Computed values

Task: estimate the r2SCAN, against HSE06's band edges result for F substituting for O in ilmenite-type sodium metaniobate.
Answer: depth of the impurity donor level below the bottom of the conduction band 1.43 eV and distance of the deepest charge transition level from the closer band edge 1.43 eV